DFT results

Crystal & Space group & Case & Theory & Remark & Result \\
\hline
a-InGaZnO (In:Ga:Zn = 3:1:2) & - & In atom (neighbours O at 2.04, 2.15, 2.16 and 2.29 Å; H at 1.85 Å; nearest metal In at 3.22 Å; 1.85 Å from the defect) at an O vacancy holding one H (charge +1; as H on metal; the missing O was bonded to 2 In, 1 Ga and 1 Zn; nearest metals In at 2.0 Å, In at 2.2 Å, Ga at 2.3 Å, Zn at 2.9 Å and Ga at 3.3 Å) & HSE06 on r2SCAN geometries & such values missed their lab check, which had only other elements; a learned potential made the glass & quadrupole coupling C_Q of ¹¹⁵In 181 MHz; field-gradient asymmetry η 0.39 \\
4H-SiC & P63mc & interstitial C next to interstitial O, 4H polytype, charge -1, spin 1/2, about Cs symmetry, nucleus: C with 1 C at 1.41 Å and 2 Si at 1.76 to 1.82 Å, part of the defect and with the most spin & PBEsol on HSE06 geometries & - & isotropic ¹³C hyperfine coupling a 27.9 MHz; axial ¹³C hyperfine coupling b (A∥ = a + 2b) 45.8 MHz; net spin on the atom (in its Voronoi cell) 0.494 electrons \\